DFT results

We ran PET-MAD-S 1.6 (machine-learned potential) on trigonal Ti2MoC2Si (P3m1) and found that its shear modulus (Hill average) is 101.7 GPa, its Young's modulus (Hill average) is 257.8 GPa, its elastic constant C11 is 275.9 GPa, its elastic constant C12 is 98.81 GPa, its elastic constant C13 is 154.1 GPa and its elastic constant C33 is 324.7 GPa.
When monoclinic Sc2ZnSnN4 (Pm) is calculated with MACE-MPA-0+D3(BJ) (machine-learned potential), the shear modulus (Hill average) is 39.02 GPa, the Young's modulus (Hill average) is 106.1 GPa, the Poisson's ratio (Hill average) is 0.359, the longitudinal speed of sound in a polycrystal is 5.972 km/s, the transverse speed of sound in a polycrystal is 2.800 km/s and the elastic Debye temperature is 391.6 K.